monoclinic hafnia [No. 14], H_{i}–Nb_{Hf} pair, μ_tot(q = -1) = 1 μB, μ_tot(q = -2) = 2 μB, q = -1 in a metastable atomic configuration by HSE06 hybrid DFT (remark: the pair isn't bound at some charges; the host also self-traps holes; such energies were too low in their lab check) -> vertical emission energy if radiative (hole capture at charge -2) 3.77 eV, vertical photoionization energy (hole release from charge -1) 5.70 eV